Computed values

## O sitting interstitially at the (101) twin boundary in TiSi$_{2}$ (C54 structure), 1 solute atom per 0.80 nm², axes chosen with a < b < c
DFT (r2SCAN) results
remark: not checked against measurements
ΔE$_{seg}$ for the preferred segregation site, vs an interstitial site in bulk TiSi$_{2}$ (<0 = bound): -0.46 eV

## wurtzite CdSe (P6$_{3}$mc), silicon substituting for selenium
r²SCAN+rVV10 with HSE06 band edges results
remark: spin-orbit coupling matters here, and is left out; a charge may not be stable
trap level E$_{t}$ − E$_{v}$ (+3/+2): 0.28 eV
trap depth E$_{c}$ − E$_{t}$ (+3/+2): 1.31 eV

## non-crystalline In–Ga–Zn oxide with [In]:[Ga]:[Zn] = 5:1:6, Zn atom (bonded to 4 O; to 5 O without the defect; 3.85 Å from the defect) at an O vacancy holding two H (charge +2; as one H on metal and a hydroxyl; the missing O was bonded to 1 In, 1 Ga and 1 Zn; nearest metals Zn at 1.7 Å, Ga at 2.0 Å, In at 2.8 Å, Zn at 3.3 Å and Zn at 3.3 Å)
DFT (r2SCAN) results
remark: such values missed their lab check; a learned potential made the glass; the sign means little, as η is near 1
C_Q(⁶⁷Zn): -14.4 MHz
electric-field-gradient (EFG) asymmetry η: 0.92

## bare TiN(100), reaction SiMe2(NMe2)2 → C6H17N2Si* + H* (by C-H scission, on the surface's metal atoms; SiMe2(NMe2)2 = bis(dimethylamino)dimethylsilane), 1.16 nm² cell
r²SCAN+rVV10 results
d$_{TS}$(C–H) of the bond cleaved in the reaction: 1.66 Å
lower bound for the imaginary normal-mode frequency of the first-order saddle point: 986 cm-1

## NH3 adsorbed on bare GaN(10-10), coverage 1.01 per nm², intact
RPA@PBEsol//r²SCAN+rVV10 results
remark: not checked against measurements
adsorption energy E$_{ads}$ (negative = exothermic): -1.47 eV

## orthorhombic LaRh$_{3}$Si$_{2}$ (Imma), r²SCAN meta-GGA geometry, axes labelled b, a, c from longest to shortest
LAK + Boltzmann transport with a constant mean free path results
remark: the same calculation in r2SCAN missed its lab check; so anisotropic that a polycrystal's value can lie far from the mean
apparent carrier concentration from the magnitude of the mean Hall coefficient at 295 K: 0.290 ×10²² cm⁻³
μ$_{H}$/λ at 295 K (mean free path λ in nm): 5.28 cm² V⁻¹ s⁻¹

## CCHCC(ads) on IrAl(110) with Al/Ir termination
rev-vdW-DF2 results
shortest interfacial C–Ir bond, adsorbate C to surface Ir: 1.95 Å
shortest interfacial C–Al bond, adsorbate C to surface Al: 2.18 Å
longest C-C bond length in the adsorbate: 1.42 Å
d_C–H of the adsorbed species: 1.09 Å

## a-InGaZnO$_{4}$ at a low density of 5.53 g/cm³, Zn atom (with a share of the trapped electrons; neighbours O at 1.98, 2.20 and 2.23 Å; nearest metal Ga at 2.42 Å; 1.77 Å from the defect) at an O vacancy (charge 0; the missing O was bonded to 1 Ga and 2 Zn; nearest metals Ga at 1.4 Å, Zn at 1.8 Å, Ga at 2.9 Å, Zn at 3.1 Å and Ga at 3.8 Å)
DFT (r2SCAN) results
remark: not checked against measurements; a learned potential made the glass; with the core hole its sign may differ
Zn 1s BE shift (initial state only) vs. mean Zn BE of the defect-free film: 0.74 eV
initial-state contribution to the Zn 1s binding energy shift, referenced to the same atom with no defect present: 0.47 eV